Simulation summary

DFT (LDA) run on RuB2 [Pmmn], Si substituting for Ru, 25% Si finished: electronic DOS in a window of about ±0.4 eV centered on the Fermi energy = 0.325 states/eV per atom
DFT-HSE06 run on monoclinic Hf3TiC4 [C2/m, No. 12], Ta_Ti center, 1 in 6 finished: electronic DOS in a window of about ±0.4 eV centered on the Fermi energy = 0.108 states/eV per atom
MGGAC run on orthorhombic Nb2MoVS8 [Pmm2, No. 25] finished: electronic DOS in a window of about ±0.4 eV centered on the Fermi energy = 0.334 states/eV per atom, spin polarization P close to the Fermi level = -6.84 %, largest local magnetic moment (spin contribution) = 1.397 μB
DFT-PBEsol run on monoclinic Ta2Nb4CN5 [C2/m, No. 12], neutral v_Nb center (next to 6 N), 36-atom cell finished: electronic DOS in a window of about ±0.4 eV centered on the Fermi energy = 0.296 states/eV per atom